| crystal | symmetry | system | theory | remark | result |
|---|---|---|---|---|---|
| BaPdP(11-20) slab | P63/mmc, No. 194 | 6.2 Å film | DFT (PBEsol) | - | density of electronic states g(E) within roughly 0.2 eV on either side of the Fermi level 0.947 states/eV per atom |
| Na2ThF6(11-20) slab | P-31m, No. 162 | 8.4 Å film | DFT (PBEsol) | - | EA 1.89 eV |
| MgAl2O4 | Cmcm, No. 63 | C_O (next to 3 Al), 2.5% C | r2SCAN meta-GGA | - | net spin magnetization integrated over the cell 2 μ_B; highest spin magnetic moment among all atomic sites 1.067 μ_B |
| TiMo6Co | C2/m, No. 12 | neutral V_Mo (next to 3 Co, 10 Mo and 1 Ti), 24-atom cell, from the pure elements | r2SCAN+rVV10 | doubtful: it includes the strain energy of another functional's geometry | formation energy 2.94 eV |